[r2SCAN+D3(BJ)] P4 Te3 (R-3m, #166): energy of formation = 0.24 eV/atom